First-principles data

fluorinated α-Al2O3(0001), with 5.1 terminal F and 5.1 bridging F per nm², etch step *AlF2 + HF(g) → *AlF2-F + H (on 1 O) (HF splitting its H-F bond), 1.37 nm² cell by rev-vdW-DF2//r2SCAN+rVV10 (remark: not checked against measurements; other bonds change too) → energy of the same dissociation (from the separated reactants to its lowest product found, which may be bonded otherwise than in the equation) -0.64 eV
pristine (001) facet of anatase TiO₂, etch step *TiF + HF(g) → *TiF-F + H (on 1 OH) (HF splitting its H-F bond; once the site has reacted with 1 HF), 1.28 nm² cell by r2SCAN+rVV10 (remark: not checked against measurements; other bonds change too) → overall reaction energy of the same dissociative step from non-interacting reactants to the most stable final state found (which may not be bonded as written) -1.07 eV
bare monoclinic ZrO₂(001) slab, etch step HCl(g) → Cl (on 2 Zr) + H (on 1 O) (HCl splitting its H-Cl bond, starting over Zr and O), 1.07 nm² cell by HSE06-D3(BJ)//r2SCAN+rVV10 (remark: not checked against measurements; other bonds change too; the surface is metastable, as it has a lower form) → energy of the same dissociation (from the separated reactants to its lowest product found, which may be bonded otherwise than in the equation) -2.87 eV
amorphous InGaZnO₄ (6.9 OH/nm²), etch step HF(g) → F (on 1 In) + H (on 1 O) (HF splitting its H-F bond, starting over Zn and O), 1.16 nm² cell by rev-vdW-DF2//r2SCAN+rVV10 (remark: not checked against measurements; one patch of a glass that a learned potential made; other bonds change too; the surface is metastable, as it has a lower form) → overall reaction energy of the same dissociative step from non-interacting reactants to the most stable final state found (which may not be bonded as written) -0.89 eV
monoclinic HfO₂(1̄11) chlorinated to 2.3 terminal and 6.9 bridging Cl per square nanometre, etch step *HfCl2 + HCl(g) → *HfCl2-Cl + H (on 1 O) (HCl splitting its H-Cl bond), at a site where one Hf atom starts bonded to O at 1.98, O at 2.03, O at 2.06, O at 2.17, O at 2.31, Cl at 2.42, Cl at 2.73 Å, 1.31 nm² cell by HSE06-D3(BJ)//r2SCAN+rVV10 (remark: not checked against measurements; an adsorbed atom ends beneath the surface; includes the strain of a crowded layer; other bonds change too) → overall reaction energy of the same dissociative step from non-interacting reactants to the most stable final state found (which may not be bonded as written) 0.77 eV